Calculated properties

1. homogeneous gas reaction in which Ga(C2H5)F2 and Zn(C2H5)2 swap ligands to yield Ga(C2H5)2F and Zn(C2H5)F: ωB97X-D3(BJ) internuclear separation of the reacting Ga–F bond in the first reactant 1.75 Å, Mayer bond index for the Ga-F bond that reacts in the first reactant 0.99, atomic charge of Ga in the first reactant from Hirshfeld population analysis 0.67 e, reacting Zn-C bond distance in reactant 2 1.96 Å, BO_Mayer(Zn–C) of the reacting bond in reactant 2 0.97, Hirshfeld charge on Zn in the second reactant 0.48 e
2. hydroxylated m-ZrO2(-111) at a bridging OH coverage of 4.5 nm⁻², surface O atom (bonded to H and 2 Zr, and to Si of the adsorbate; 0.2 Å above the adsorbate-free surface's top heavy atom) beside intact adsorbed trisilylamine, surface coverage 0.75 nm⁻²: HSE06 ΔSCF on r2SCAN+rVV10 geometries (remark: its lab check passed, but had no case like this) E_B(O 1s) (adsorbate-free surface E_vac = 0, calibrated to one experimental line) 536.78 eV, oxygen 1s core-electron binding energy shift (ΔCEBE) from the same level in the substrate 2.14 eV
3. the reaction Ir(cod)(Cp)* → Ir(cod)* + (Cp)* on Ir(100), cod: 1,5-cyclooctadiene: rev-vdW-DF2 (remark: DFT didn't follow the whole path) d_TS(Ir-C), breaking bond 2.33 Å, modulus of the imaginary harmonic frequency of the transition structure on a rigid slab 38 1/cm, net Bader charge of the adsorbate at the transition state 0.17 e, ZPE correction to E_a,fwd -0.02 eV
4. bare rutile TiO2(110), ordered monolayer of the phosphonic acid C11H25O4P (R-PO(OH)2 → RPO3H* + H*, R = 11-hydroxyundecyl, H* on a surface anion): BEEF-vdW on rev-vdW-DF2 geometries (remark: this kind of calculation missed its lab check; sensitive to the slab's thickness; at one density or more, not every molecule is bonded to the surface; at one density or more, protons moved, so the layer isn't quite the equation's product) surface coverage that minimizes the energy per molecule (out of 2.61, 3.49 and 5.23) 2.61 molecules/nm²
5. non-crystalline Ga-Zn oxide of metal composition Ga:Zn = 1:1, Zn atom (bonded to 4 O; 3.94 Å from the defect) at an O vacancy (charge +2; the missing O was bonded to 1 Ga and 2 Zn; nearest metals Zn at 2.5 Å, Zn at 2.5 Å, Ga at 2.8 Å, Ga at 3.1 Å and Ga at 3.4 Å): r2SCAN meta-GGA (remark: such values missed their lab check; a learned potential made the glass; includes a lasting rearrangement of the glass) QCC C_Q for Zn-67 16.6 MHz, quadrupolar asymmetry parameter η_Q 0.07
6. clean (111) surface of rhodium, band of the C-H stretch of CH bonded to two C and Co (5 modes per cell) at the reacting site after the step CoCp(CO)2 → Co(C5H5)(CO)* + CO*, 1.0 nm² surface cell: DFT (PBEsol) (remark: such values missed their lab check in r2SCAN+rVV10; the product may have lower forms) intensity-weighted mean harmonic frequency 3150 1/cm
7. monolayer of WSe2, one impact of a neutral 50 eV Ar atom, incident along the normal, on a line that passes 1.12 Å from Se at the top and 1.16 Å from W 1.7 Å below the top, slab at 0 K, depths below the host's highest atom, negative above it: r2SCAN molecular dynamics (remark: one trajectory, not a mean) ΔE_pot(t = 23.7 fs) 20.21 eV, ΔE_pot(t = 30.3 fs) 23.29 eV, ΔE_pot(t = 90.8 fs) 27.12 eV, ΔE_pot(t = 173.2 fs) 30.46 eV, ΔE_pot(t = 243.8 fs) 30.25 eV, ΔE_pot(t = 300.1 fs) 28.85 eV
8. ordered Mg0.5Zn0.5O (Pmc21), Nb on the Mg site (Nb_Mg), ordered compound, μ_i set to the pure elements: rev-vdW-DF2 with HSE06 band edges (remark: an unsure finite-size correction; not checked against measurements) formation energy ΔE_f with the Fermi level at the center of the bandgap 0.02 eV, q minimizing the formation energy E_f(q) at E_F = E_g/2 above the VBM 3 e
9. gaseous Te(NH2)(OtBu), name: amido(tert-butoxo)tellurium: ωB97M-V//ωB97X-D3(BJ) (remark: not checked against measurements) vertical IE 8.00 eV, adiabatic ionization energy 7.60 eV, EA (adiabatic) 0.64 eV
10. gas-phase silylation Cu(P(CH3)3)(acac) + Si2H6 → Cu(P(CH3)3)(SiH3) + SiH3OC(CH3)(CHC(CH3)(O)), acac: acetylacetonate: PW6B95-D3(BJ)//ωB97X-D3(BJ) (remark: not checked against measurements) Δ_rH(298 K) 38.7 kJ/mol
11. monoclinic hafnium oxide, La-Zr pair (La_Hf–Zr_Hf), spin state with total moment 1 μB for defect charge 0 and 0 μB for defect charge -1: r2SCAN meta-GGA (remark: the host also self-traps holes; from an extrapolated curve; such barriers missed their lab check, and real ones can be far lower) hole capture barrier E_b (classical, CCD, initial charge state q = -1) 0.12 eV, Marcus hole-capture barrier, q = -1 0.16 eV
12. α-cristobalite SiO2(101) with 4.9 single silanols per nm², Ti atom (in C9H21O3Ti; bonded to 3 O, and to O of the surface) of the adsorbed product of the step O-SiMe3* + Ti(OiPr)4 → O-Ti(OiPr)3* + SiMe3(OiPr) (earlier: SiMe3(NMe2) binds at O-H and loses NMe2 as HNMe2), coverage 0.61 per nm²: PBEsol ΔSCF on r2SCAN+rVV10 geometries (remark: its lab check passed, but had no case like this; its calibration, in a metal, may not carry over; the product may have lower forms; less sure for a transition metal in a compound) E_B(Ti 2p3/2) (adsorbate-free surface E_vac = 0, calibrated to one experimental line) 462.84 eV
13. Ca diffusion along the coincidence interface of Rh(111) with Al-terminated α-Al2O3(0001), matched at 3:1 surface cells, rotated by 30°, Al2O3 strained by -2.2% and -2.2%: r2SCAN meta-GGA (remark: this method missed its lab check; an idealized interface; the cell's two interfaces act on each other across the thin layer) E_m of the substitutional Ca–Rh vacancy pair along [-101] 2.32 eV, E_m of the substitutional Ca–Rh vacancy pair along [1-21] 2.32 eV
14. regular As-As bond + O, near the Al2O3/In0.5Ga0.5As(001) interface, As-terminated, at a depth of 1.2 Å in In0.5Ga0.5As, measured from interface 1 between its upper As-terminated (001) face and Al2O3: HISS (remark: one site in one model; the passivant doesn't stay bonded at the defect; the defect moves or rebonds away from this site; not checked against measurements) passivation reaction energy E_r (products minus reactants) using O2 molecules as the reference, with the Fermi level halfway between the In0.5Ga0.5As band edges -2.60 eV, passivation reaction energy (negative if exothermic) from H2O, releasing H2 (Fermi level at mid-gap of In0.5Ga0.5As) 0.16 eV
15. α-Al2O3 (R-3c), N on O's site next to Zr on Al's site, charge 0, atom: Zr with 1 N at 1.91 Å and 5 O at 2.01 to 2.24 Å, part of the defect: HSE06 ΔSCF on r2SCAN geometries (remark: such values missed their lab check, which had only other elements) Zr 3d core-level binding energy shift relative to substitutional Zr on the Al site in charge state +1 -1.64 eV
16. gaseous Cr(CO)4(NH3), name: amminetetracarbonylchromium: ωB97M-V//ωB97X-D3(BJ) (remark: not checked against measurements; far from the other functionals; the double hybrid and the other functionals disagree; a ground state's spin is unsure) adiabatic ionization energy 6.40 eV